First-principles data

With HSE06 on r²SCAN geometries, we obtain for an O atom (bonded to 2 In and 1 Ga at 1.85 to 2.14 Å) in amorphous In-Ga-Zn-O (In:Ga:Zn = 2:2:1) (quenched structure 7, no defects) (remark: such values missed their lab check; a learned potential made the glass) a C_Q(¹⁷O) of 6.49 MHz. With r²SCAN+rVV10, we obtain for P21/c-phase Hf₀.₅Zr₀.₅O₂ doped with lanthanum (6.25% of cations), with oxygen vacancies on 1.56% of oxygen sites for charge compensation and on another 1.56% without compensation (unstressed, disorder represented by a single Hf₁₅Zr₁₅La₂O₆₂ quasirandom cell) a monoclinic β angle of 98.4 deg and a cell volume divided by the number of cation sites of 35.04 Å3. With r²SCAN+rVV10, we obtain for the reaction O-H* + SiH3(NiPr2) → O-SiH3* + HNiPr2 (SiH3(NiPr2) = (diisopropylamino)silane) on SiOCH, modeled as methylated amorphous SiO₂ with 2.8 Si-CH₃ and 1.4 OH per nm² (1.45 nm² supercell) (remark: this method missed its lab check on barriers; one patch of a glass that a learned potential made; the slab may have a lower form) an activation energy E_a referenced to the adsorbed state of 0.34 eV and an E_TS − E(separated reactants) of -0.43 eV. With PBE0-D3(BJ) on r²SCAN+rVV10 geometries, we obtain for the reaction Al-N + H2O → Al-OH + H-N of one molecule with one Al-N bond in glassy Al₃O₃N (attack at Al bearing 2 O and 2 N, at one 1.87 Å bond selected for a low-energy TS, leaving N attached to 4 Al with its other bonds at 82°, 110° and 156° to this one) (remark: barely checked against measurements; a learned potential made the glass; other bonds change too; probably about 0.2 eV too low, to judge by coupled cluster on molecules; the search is unsure in glasses with a metal) an energy barrier relative to the most stable pre-reaction complex at the bond of 0.50 eV. Calculations on cubic Laves phase MgCu₂ with RPBE (remark: not checked against measurements) yield a product of bulk resistivity and electron mean free path, ρ₀λ, for constant mean free path of 8.53 ×10⁻¹⁶ Ω m². Calculations on a Ta-on-Si substitution in zinc-blende GeSi (ordered model, q = +1, Ta relaxed off-site, interstitial–vacancy-like geometry, without phonon–carrier scattering, n_def = 1×10²⁰ cm⁻³) with HSE06 (partly with r²SCAN force constants) + T-matrix and Boltzmann transport (remark: the same calculation in r2SCAN missed its lab check on dopants that give free carriers; from a small supercell, whose images affect the defect strongly; the real, disordered material conducts heat much less well) yield a κ_lat(200 K) of 41.1 W/m-K, a κ_lat(400 K) of 24.3 W/m-K and a κ_lat(600 K) of 19.0 W/m-K. Calculations on SiMe4 adsorbed on hydroxylated α-Al2O3(0001), with 15.3 bridging OH per nm² (adsorbed without dissociation, 0.73/nm²) with r²SCAN+rVV10 (remark: not checked against measurements) yield a binding energy to the surface (negative if bound) of -0.44 eV. Calculations on a Ga dangling bond (backed by three N) near the interface of SiO2 on the polar faces of Al0.25Ga0.75N (0.6 Å into the Al0.25Ga0.75N from interface 1, the metal face, (0001), of Al0.25Ga0.75N against SiO2, total charge 0, reaction: Ga• + HF → Ga-F + H) with r2SCAN meta-GGA (remark: one path at one site in one model; the released atom ends up bonded, not free; an end point may not be fully relaxed; a doubtful saddle; no saddle lies above both ends; more than one step, with one saddle converged; the path dips below its end; not checked against measurements) yield a barrier height for the reverse reaction of 1.08 eV.